DFT results

ωB97X-D3(BJ) run on gaseous Ru(PhEt)(C4H6)⁻, doublet, anion of: (butadiene)(ethylbenzene)ruthenium (remark: the ion is at best metastable) finished: ZPE correction = 6.631 eV
ωB97X-D3(BJ) run on gaseous NbH2⁺, quintet, rearranged, cation of: niobium dihydride finished: ZPE correction = 0.359 eV
ωB97X-D3(BJ) run on gaseous AlMe(OEt), name: ethoxo(methyl)aluminium finished: ZPE correction = 2.885 eV
ωB97X-D3(BJ) run on gaseous Ni(CO)2(NH3), name: amminedicarbonylnickel finished: ZPE correction = 1.473 eV
ωB97X-D3(BJ) run on gaseous GaCl3(NMe3)⁺, doublet, in loosely held pieces, cation of: trichloro(trimethylamine)gallium finished: ZPE correction = 3.382 eV
ωB97X-D3(BJ) run on gaseous Al(OMe)3⁻, doublet, anion of: trimethoxoaluminium (remark: the ion is at best metastable) finished: ZPE correction = 3.378 eV
ωB97X-D3(BJ) run on gaseous GeO2, name: germanium dioxide finished: ZPE correction = 0.155 eV
ωB97X-D3(BJ) run on gaseous Ru(acac)(CO)2⁻, singlet, anion of: (acetylacetonato)dicarbonylruthenium finished: ZPE correction = 3.538 eV
ωB97X-D3(BJ) run on gaseous Ti(SiH3)(OMe)3⁻, doublet, anion of: trimethoxo(silyl)titanium finished: ZPE correction = 3.978 eV
ωB97X-D3(BJ) run on gaseous GeH(NH2)⁻, doublet, anion of: amidohydridogermanium finished: ZPE correction = 0.828 eV, harmonic wavenumber of the lowest-frequency vibration = 275 cm^-1, highest harmonic frequency = 3617 cm^-1
ωB97X-D3(BJ) run on gaseous TiMe2, name: dimethyltitanium finished: ZPE correction = 1.826 eV
ωB97X-D3(BJ) run on gaseous SbO2(OH)⁺, doublet, cation of: hydroxodioxoantimony finished: ZPE correction = 0.488 eV, harmonic wavenumber of the lowest-frequency vibration = 147 cm^-1, highest harmonic frequency = 3735 cm^-1